Simulation summary

r²SCAN+SOC run on CaRu2C2 (space group I4/mmm), (100) surface, 5.7 Å film finished: density of states within about 0.2 eV of the Fermi level = 0.465 states/eV per atom
r²SCAN+D3(BJ) run on Au2SnSb2 (gold tin antimonide) (space group R-3m), (10-11) facet, 10.6 Å thick finished: density of states within about 0.2 eV of the Fermi level = 0.403 states/eV per atom
PBEsol run on SrNi2Ge2 (strontium nickel germanide) (space group I4/mmm) finished: density of states within about 0.2 eV of the Fermi level = 0.635 states/eV per atom
r2SCAN run on Zr-Pt-Zn-Al compound Zr3Pt3ZnAl2, (010)-cut slab, film thickness ca. 12 Å, Miller–Bravais indices {10-10} in the hexagonal parent, Pd substitution at the outermost Pt positions finished: density of states within about 0.2 eV of the Fermi level = 0.681 states/eV per atom
LDA run on Ag-In compound AgIn5, (010)-cut slab, around 13 angstroms thick, outermost indium swapped out for lead (remark: doubtful) finished: density of states within about 0.2 eV of the Fermi level = 0.491 states/eV per atom
r2SCAN run on V-Co compound VCo3 (space group R-3m), (0001) facet, 13.9 Å thick (remark: doubtful) finished: density of states within about 0.2 eV of the Fermi level = 0.629 states/eV per atom, spin polarisation near the Fermi level = -75.03 %, largest spin moment on one atom = 1.750 μB
PBEsol run on Ru-Ir-Ni-Al compound Ru4IrNiAl4 (space group P4mm), (110) facet, 8.3 Å thick finished: density of states within about 0.2 eV of the Fermi level = 0.989 states/eV per atom
rVV10 run on Cr-Al compound CrAl12 (space group Im-3), (001) facet, 7.5 Å thick finished: density of states within about 0.2 eV of the Fermi level = 0.444 states/eV per atom, largest spin moment on one atom = 1.064 μB
r²SCAN+SOC run on V-W-Sn compound VWSn (space group I4/mmm), (101) facet, 12.5 Å thick finished: density of states within about 0.2 eV of the Fermi level = 0.847 states/eV per atom
HSE06 run on Y-Rh-Zn compound Y2Rh2Zn (space group C2/c), (100) facet, 9.5 Å thick finished: density of states within about 0.2 eV of the Fermi level = 0.472 states/eV per atom
PBEsol run on ScYCTe (space group P6_3mc) finished: density of states within about 0.2 eV of the Fermi level = 0.272 states/eV per atom
HSE06 run on SrRuGe3 (strontium ruthenium germanide) (space group I4mm), (100) facet, 6.6 Å thick finished: density of states within about 0.2 eV of the Fermi level = 0.418 states/eV per atom
PBEsol run on ordered Sn0.5Ge0.25Si0.25 (space group P-3m1), (10-10) facet, 14.6 Å layer with hydrogen surface passivation finished: density of states within about 0.2 eV of the Fermi level = 0.059 states/eV per atom, surface energy relative to the bulk and H2 molecules = 0.068 J/m²
HISS run on 3C-Ag finished: density of states within about 0.2 eV of the Fermi level = 0.224 states/eV per atom, mean Fermi velocity = 16.85 10⁵ m/s
PBEsol run on Ca-Ti-Ir compound CaTi2Ir3 (space group P4/mmm), (101) facet, 8.7 Å thick finished: density of states within about 0.2 eV of the Fermi level = 0.614 states/eV per atom
r²SCAN+rVV10 run on ReB2-type RuB2 (space group P6_3/mmc), (10-10) facet, 7.5 Å thick (remark: doubtful) finished: density of states within about 0.2 eV of the Fermi level = 0.279 states/eV per atom
HSE06 run on Ti2GaC (titanium gallium carbide) (space group R-3m), (11-20) facet, 7.6 Å thick finished: density of states within about 0.2 eV of the Fermi level = 0.419 states/eV per atom
PBEsol run on Cu3Au-type Ir3Ti, (311) facet, 4.6 Å thick finished: density of states within about 0.2 eV of the Fermi level = 1.162 states/eV per atom
HSE06 run on ZrPdSb (space group Pnma), (001) surface, 7.9 Å film finished: density of states within about 0.2 eV of the Fermi level = 0.529 states/eV per atom
MGGAC run on VP4 (vanadium phosphide), (001)-cut slab, around 8 angstroms thick, outermost phosphorus swapped out for antimony finished: density of states within about 0.2 eV of the Fermi level = 0.366 states/eV per atom
r2SCAN run on RuBaPF (space group P4/nmm), (101) facet, 11.2 Å thick finished: density of states within about 0.2 eV of the Fermi level = 0.291 states/eV per atom
PBEsol run on BaAuGa2 (space group R-3m), (11-20) surface, 4.4 Å film finished: density of states within about 0.2 eV of the Fermi level = 1.081 states/eV per atom
PBEsol run on ScAuIn (space group P-62m), (10-10) surface, 4.4 Å film finished: density of states within about 0.2 eV of the Fermi level = 1.228 states/eV per atom
r2SCAN run on Mo-Mn-Al compound MoMn2Al (space group Fm-3m), (110) facet, 8.2 Å thick (remark: doubtful) finished: density of states within about 0.2 eV of the Fermi level = 0.512 states/eV per atom, spin polarisation near the Fermi level = 25.15 %, largest spin moment on one atom = 3.888 μB
HSE06 run on Ta-Nb compound Ta2Nb5 (space group I4/mmm), (110) facet, 9.3 Å thick finished: density of states within about 0.2 eV of the Fermi level = 1.032 states/eV per atom
r2SCAN run on Sr-Cu-Ga compound Sr2CuGa (space group R3m) finished: density of states within about 0.2 eV of the Fermi level = 0.747 states/eV per atom, mean Fermi velocity = 3.356 10⁵ m/s
HSE12 run on SrCo2Ga5 (space group Immm), (100) surface, 7.9 Å film finished: density of states within about 0.2 eV of the Fermi level = 0.456 states/eV per atom
PBEsol run on Hf2PdGe2 (hafnium palladium germanide) (space group P4/mbm) finished: density of states within about 0.2 eV of the Fermi level = 0.406 states/eV per atom, shear modulus (Hill average) = 80.10 GPa, Young's modulus (Hill average) = 205.6 GPa, elastic constant C11 = 241.5 GPa, elastic constant C12 = 113.6 GPa, elastic constant C13 = 121.4 GPa
HSE06 run on ordered Hf0.5Zr0.5NbSi (space group I4mm), (100) facet, 7.6 Å thick finished: density of states within about 0.2 eV of the Fermi level = 0.848 states/eV per atom
HSE06 run on Ta3NbC2N2 (space group P-6m2) finished: density of states within about 0.2 eV of the Fermi level = 0.425 states/eV per atom
vdW-DF3-opt2 run on Y2NiSi2 (yttrium nickel silicide) (space group C2/m) finished: density of states within about 0.2 eV of the Fermi level = 0.803 states/eV per atom
r2SCAN run on CaFeC (calcium iron carbide), (100)-cut slab, ca. 12 Å thick, in the ordered crystal's own setting, outermost Ca sites occupied by Sr finished: density of states within about 0.2 eV of the Fermi level = 0.498 states/eV per atom